Computed values

## As2Se3 (space group P-3m1)
r²SCAN+rVV10 results
formation energy: -0.1 eV/atom
observed: As2Se3 (phase not stated): formation enthalpy -103 kJ/mol (single crystal, 298.15 K, uncertainty 21 kJ/mol, direct synthesis calorimetry)